Computed values

We ran r²SCAN on TaCo [Pnma] (remark: With all its spins parallel, the crystal lies 27 meV per spin above this order in r2SCAN, which is far less than in the model. So its spins don't follow the model, and none of these values can be relied on) and found that its mean Co spin moment together with the spin it induces in its surroundings is 0.62 Bohr magnetons.
We ran r²SCAN on CaPdF4 [P21/c] and found that its mean Pd spin moment together with the spin it induces in its surroundings is 2 Bohr magnetons.
When SrFe(TeO3)2 [C2/c] is calculated with r2SCAN+U, the mean Fe spin moment together with the spin it induces in its surroundings is 4 Bohr magnetons.
When Ti2VO3(PO4) [P1] is calculated with r2SCAN+U, the mean V spin moment together with the spin it induces in its surroundings is 3 Bohr magnetons.
We ran r2SCAN+U on CaLa2MnO6 [R-3] and found that its mean Mn spin moment together with the spin it induces in its surroundings is 3 Bohr magnetons.
When ZnMnIn4S8 [Cm] is calculated with r2SCAN+rVV10, the mean Mn spin moment together with the spin it induces in its surroundings is 5 Bohr magnetons.
We ran r²SCAN on Cr2CoB2 [P4/mbm] and found that its mean Cr spin moment together with the spin it induces in its surroundings is 1.47 Bohr magnetons and its mean Co spin moment together with the spin it induces in its surroundings is 1.68 Bohr magnetons.
We ran r²SCAN on Cu2RuCl6 [R-3] and found that its mean Ru spin moment together with the spin it induces in its surroundings is 1.99 Bohr magnetons.
We ran r²SCAN on CsAgMnSe2 [I-4m2] and found that its mean Mn spin moment together with the spin it induces in its surroundings is 4.89 Bohr magnetons.
When Cu3Sn4O12 [Im-3] is calculated with r²SCAN, the mean Cu spin moment together with the spin it induces in its surroundings is 0.33 Bohr magnetons.
When rubidium tetrafluoroferrate(III) [Pbcm] is calculated with r2SCAN+U, the mean Fe spin moment together with the spin it induces in its surroundings is 5 Bohr magnetons.
When Pd5Pt [Cmmm] is calculated with r²SCAN, the mean Pt spin moment together with the spin it induces in its surroundings is 0.42 Bohr magnetons.